Calculated properties

Crystal & System & Method & Rise of the O (at 59.42 fs) [Å] \\
\hline
bare rutile TiO2(110) & recoil ejection of O from the surface, single trajectory, O bonded to 3 Ti atoms of the slab and 1.11 Å lower than the highest atom, given 11.02 eV of kinetic energy along the outward normal, 1.15 nm² supercell, T = 0 K & r2SCAN molecular dynamics & 3.55 \\